DFT results

monoclinic zinc metastannate in P2/c, (001)-plane biaxial strain: -3% / DFT-PBE / energy relative to the unstrained cell 16.76 meV/atom / mean in-plane stress, positive in tension -7.831 GPa
orthorhombic ZrNb2N3 in Immm, (001)-plane biaxial strain: +1% / PET-MAD-S 1.6 (machine-learned potential) / energy relative to the unstrained cell 2.487 meV/atom / mean in-plane stress, positive in tension 3.455 GPa
monoclinic ScGa2PO7 in Cm, under uniaxial strain of -0.75% in the [010] direction / DFT (LDA) / energy relative to the unstrained cell 0.284 meV/atom / uniaxial stress, positive in tension -0.794 GPa
hexagonal MoCo9 in P-6m2, (0001)-plane biaxial strain: -1.6% / EAM (force field) / energy relative to the unstrained cell 6.218 meV/atom / mean in-plane stress, positive in tension -5.527 GPa
orthorhombic Ti2Sn3O10 in Cmmm, [001]–[010] shear strain: +3% / CHGNet 0.3.0 (machine-learned potential) / energy relative to the unstrained cell 1.879 meV/atom / shear stress 1.724 GPa
rhombohedral LuSc3Ga2Al2O12 in R3, under uniaxial strain of -1.2% in the [0001] direction / r2SCANh (remark: doubtful: it includes the strain energy of another functional's geometry) / energy relative to the unstrained cell -1.960 meV/atom
orthorhombic Cu2Al3 in Immm, +1.6% uniaxial deformation along [100], cell otherwise fixed / EAM (force field) / energy relative to the unstrained cell 3.450 meV/atom / uniaxial stress, positive in tension 5.156 GPa
YNbO4 in P21/c, -1.2% biaxial strain in the (001) plane / DFT-PBEsol / energy relative to the unstrained cell 3.551 meV/atom / mean in-plane stress, positive in tension -3.438 GPa
cubic ordered Si0.375Ge0.625 in P-43m, (001)-plane biaxial strain: +1% / Tersoff (force field) / energy relative to the unstrained cell 2.042 meV/atom / mean in-plane stress, positive in tension 1.495 GPa
monoclinic YSc5GaN7 in Cm, (001)-plane biaxial strain: +1.6% / DFT-PBEsol / energy relative to the unstrained cell 7.123 meV/atom / mean in-plane stress, positive in tension 6.201 GPa
Ga-jadeite (NaGaSi2O6), under uniaxial strain of +0.75% in the [100] direction / PET-OMAD-S (machine-learned potential) / energy relative to the unstrained cell 0.279 meV/atom / uniaxial stress, positive in tension 1.149 GPa
orthorhombic BaSrZr2O6 in Amm2, under uniaxial strain of -1.2% in the [001] direction / rigid-ion Morse (force field) (remark: doubtful) / energy relative to the unstrained cell 1.517 meV/atom / uniaxial stress, positive in tension -2.785 GPa
trigonal Sn2GeSeTe2 in P-3m1, (0001)-plane biaxial strain: -0.8% / BLYP (remark: doubtful) / energy relative to the unstrained cell 0.927 meV/atom
orthorhombic WMoGe2Si2 in Amm2, (001)-plane biaxial strain: +3% / PET-OMAD-S (machine-learned potential) / energy relative to the unstrained cell 31.74 meV/atom / mean in-plane stress, positive in tension 11.46 GPa
orthorhombic TiWO5 in Amm2, (001)-plane biaxial strain: +1.2% / DFT-r2SCAN / energy relative to the unstrained cell 5.968 meV/atom / mean in-plane stress, positive in tension 6.301 GPa
orthorhombic ordered Si0.5Ge0.5 in Pmma, (100)-plane biaxial strain: -3% / Tersoff (force field) / energy relative to the unstrained cell 23.65 meV/atom / mean in-plane stress, positive in tension -6.181 GPa
umangite (Cu3Se2), [001]–[110] shear strain: +4.5% / PET-OMat-S (machine-learned potential) / energy relative to the unstrained cell 3.030 meV/atom / shear stress 1.190 GPa
WGeSi in Cmcm, -1% biaxial strain in the (010) plane / DFT-PBE / energy relative to the unstrained cell 4.556 meV/atom / mean in-plane stress, positive in tension -4.611 GPa
PbGeS2 in Pmc21, -1% uniaxial strain along [100] / rev-vdW-DF2 / energy relative to the unstrained cell 0.389 meV/atom / uniaxial stress, positive in tension -0.507 GPa
h-boron nitride, under uniaxial strain of +0.5% in the [1-100] direction / rev-vdW-DF2 / energy relative to the unstrained cell 0.550 meV/atom / uniaxial stress, positive in tension 4.160 GPa
rutile vanadium dioxide, (110)-plane biaxial strain: -1.2% / DFT-PBEsol (remark: doubtful) / energy relative to the unstrained cell 5.558 meV/atom
orthorhombic SnSi2O6 in C222, (001)-plane biaxial strain: +4.5% / rigid-ion Morse (force field) / energy relative to the unstrained cell 19.21 meV/atom / mean in-plane stress, positive in tension 4.050 GPa
tetragonal ZrAgSi2 in P4/nmm, [110]–[001] shear strain: +3.6% / PET-OMat-S (machine-learned potential) / energy relative to the unstrained cell 5.096 meV/atom / shear stress 2.629 GPa
trigonal Ga4TeSeS2 in P3m1, (0001)-plane biaxial strain: -1.6% / DFT (LDA) / energy relative to the unstrained cell 4.548 meV/atom / mean in-plane stress, positive in tension -1.978 GPa